hybrid DFT (HSE06) gives the (010) face of orthorhombic Ta5Sn in Cmmm, no. 65 (13.7 Å film) a calculated band gap of 0.0 eV.
DFT (r2SCAN) gives the (001) surface of BaZnSn2 in Cmcm (7.1 Å film) (remark: doubtful) an electronic density of states near the Fermi level (within about 0.2 eV) of 0.505 states/eV per atom.
hybrid DFT (HSE06) predicts that Hf6MnVN2 in Amm2 has an electronic density of states near the Fermi level (within about 0.4 eV) of 0.429 states/eV per atom, a near-EF spin polarization of -6.03 % and a largest on-site spin moment of 4.227 Bohr magnetons.
DFT (PBEsol) gives the (100) face of tetragonal Sc2AlSi2 in P4/mbm, no. 127 (16.4 Å film) a calculated band gap of 0.0 eV.
DFT (r2SCAN) predicts that the (010) face of triclinic Au3Ge2 in P-1, no. 2 (10.5 Å film) has a work function φ of 4.7 eV.
DFT (PBEsol) predicts that Ni2AlGe3 in C2221 has an electronic density of states near the Fermi level (within about 0.4 eV) of 0.273 states/eV per atom.
hybrid DFT (HSE06) gives the (11-20) face of rhombohedral Hf2InN in R3m, no. 160 (9.6 Å film) an electronic density of states near the Fermi level (within about 0.2 eV) of 0.381 states/eV per atom.
DFT (PBEsol) predicts that the (11-20) surface of NiAuSnBi in P3m1 (6.3 Å film) has a surface energy per unit area of 0.9 J m⁻².